First-principles data

germanium (100) surface, initially bare with p(2×2) buckled dimers, with 3.1 × 10¹⁴ S atoms/cm² adsorbed, 1.28 nm² slab cell / r²SCAN+rVV10 (remark: a rebuilt layer, which a real surface needn't reach) / number of cleaved back bonds in the supercell 2
Ru(101̄0) + 1.1 F/nm² (adsorbed on the bare surface), 0.92 nm² slab cell / r²SCAN+rVV10 (remark: r2SCAN+rVV10's magnetism here may be an artefact) / number of cleaved back bonds in the supercell 0
clean ZrN(100) surface after uptake of 1.2 F atoms/nm², 0.84 nm² slab cell / r²SCAN+rVV10 / number of cleaved back bonds in the supercell 0
SrTiO₃(001) (tetragonal, SrO-terminated), bare before adsorption of 2.5 HF per nm², 1.21 nm² slab cell / r²SCAN+rVV10 / number of cleaved back bonds in the supercell 0
rutile SnO₂ (110), bare to start, with adsorbed H at 6.2 per nm², 1.29 nm² slab cell / r²SCAN+rVV10 (remark: a rebuilt layer, which a real surface needn't reach; electrons probably enter the slab's conduction band, so it's sensitive to the cell and method; sensitive to the slab's thickness) / number of cleaved back bonds in the supercell 7
surface obtained by adsorbing 1.5 HBr per nm² on the bare (111) face of bixbyite-structured Y₂O₃, 1.94 nm² slab cell / r²SCAN+rVV10 / number of cleaved back bonds in the supercell 0
Nb(110) + 6.5 S/nm² (adsorbed on the bare surface), 0.92 nm² slab cell / r²SCAN+rVV10 / number of cleaved back bonds in the supercell 0
initially clean amorphous InGaZnO₄ with 7.7 O atoms per nm² replaced by S, 1.16 nm² slab cell / r²SCAN+rVV10 (remark: a rebuilt layer, which a real surface needn't reach; one patch of a glass that a learned potential made; the slab may be too thin) / number of cleaved back bonds in the supercell 5